{"compound": "a-InGaZnO4 obtained at a quenching rate of 3 K ps⁻¹", "system": "O atom (bonded to 1 In and 2 Ga; 3.56 Å from the defect) at an O vacancy holding one H (charge -1; as H on metal; the missing O was bonded to 1 In, 1 Ga and 2 Zn; nearest metals Zn at 1.6 Å, Zn at 1.9 Å, Ga at 2.2 Å, In at 2.6 Å and Ga at 3.0 Å)", "method": "LAK on r2SCAN geometries", "remark": "such values missed their lab check; a learned potential made the glass; metals trap two of the electrons, and in HSE06 such forms are almost never as stable as charge +1; the sign means little, as η is near 1", "¹⁷O C_Q [MHz]": -2.33}